r²SCAN gives PtRh3La2As4 (space group P-4m2, no. 115) a DOS at the Fermi level of 0.57 per eV per atom.
r²SCAN predicts that Ti2O (space group Cmcm, no. 63) has an ω_p of 3.11 eV, an rms band velocity at the Fermi level of 3.63 ×10⁵ m/s, a ρ_0λ product of 19.9 ×10⁻¹⁶ Ω m², a ħω_p,min of 2.16 eV, a ħω_p (max) of 3.63 eV and a product of bulk resistivity and mean free path (ρ_0λ) along the optimal axis of 16.1 ×10⁻¹⁶ Ω m².
r²SCAN predicts that Ir2Mg3Sr4 (space group C2/m, no. 12) has a V/N of 30.1 Å^3/atom.
r²SCAN gives wolframite-type MgWO4 (space group P2/c) an elastic stiffness constant C11 of 232 GPa, an elastic stiffness constant C12 of 102 GPa, an elastic stiffness constant C13 of 103 GPa, an elastic stiffness constant C22 of 230 GPa, an elastic stiffness constant C23 of 93.8 GPa and an elastic stiffness constant C33 of 298 GPa.
HSE gives Na3CeNp2N6 (space group C2/m) a computed band gap of 0.00 eV.
r²SCAN gives MgBaH3F (space group Cmcm, no. 63) a VB1–VB2 splitting of 1.67 eV.
r²SCAN predicts that CaSr2 (space group I4/mmm, no. 139) has a real part of the dielectric constant at a wavelength of 633 nm of -9.0 and an imaginary dielectric function ε_2(633 nm) of 5.0.
r²SCAN gives InPt2Ba5 (space group Immm, no. 71) a CIELAB lightness L* of 69, a CIELAB a* of 0.00, a colour coordinate b* of 21 and a metric chroma C*_ab of 21.